r²SCAN run on CuPdPO [P4/nmm, #129] finished: calculated band gap = 0.00 eV
HSE run on Y2AlInO6 [Cm], -2% biaxial strain in the (100) plane finished: lattice constant a = 6.203 Å, lattice constant b = 10.34 Å, lattice constant c = 11.65 Å, density = 5.546 g/cm³, mean distance to the nearest neighbour = 1.979 Å, shortest distance from O to its first shell of neighbours = 1.821 Å
PET-OMat-S+D3(BJ) (machine-learned potential) run on AsSeI [P3m1, #156] finished: elastic constant C44 = 8.16 GPa, Poisson's ratio (Hill average) = 0.265
GGA-PBEsol run on Rh3V2Mg [P4/mmm, #123] finished: transverse speed of sound in a polycrystal = 2.996 km/s, elastic Debye temperature = 416.1 K
rev-vdW-DF2 run on AlAuTi [P-6m2, #187] (remark: without LO-TO splitting) finished: highest zone-center phonon = 340 cm-1
LC-ωPBE run on BiGa4As3 [P-43m, #215] finished: volume = 23.4 Å³/atom
r²SCAN run on ordered Cd0.25Zn0.75S [P-4m2, #115] finished: formation energy = -0.94 eV/atom
MACE-MPA-0 (machine-learned potential) run on ZnBeSe2 [Pmc2_1, #26] finished: volume = 20.6 Å³/atom
r²SCAN+rVV10 run on AgCaSeCl [R-3m, #166] finished: electron effective mass = 0.37 m_e
HSE run on NiRbPF6 [P3, #143] finished: magnetic moment = 0.22 μB/atom
SevenNet-0 (machine-learned potential) run on MgLaScCd [F-43m], +2% uniaxial strain along [100], other dimensions held finished: lowest optical phonon at the zone centre (negative if imaginary) = 69.83 cm⁻¹
WC run on ZnRu2V [P4/mmm, #123], at a pressure of 12 GPa finished: density of states within about 0.2 eV of the Fermi level = 0.651 states/eV per atom, mean Fermi velocity = 3.623 10⁵ m/s
DFT-LDA run on Cu2CdSnSSe3 [Cm], +3% uniaxial strain along [010] finished: volume = 22.6 Å³/atom
PBEsol+DMFT run on SnNiLuLi [F-43m, #216] finished: largest lasting moment of a d shell in the paramagnet = 0.000 μB, largest instantaneous moment of a d shell = 0.982 μB
mBEEF run on chalcopyrite ZnGeAs2, -3% uniaxial deformation along [100] finished: calculated band gap = 0.52 eV [expt.: unstrained ZnGeAs2 (I-42d): band gap 1.16 eV (thermal gap, extrapolated to 0 K, conductivity)]
rVV10 run on SnHf2Se6 [P-3m1, #164] finished: volume = 26.3 Å³/atom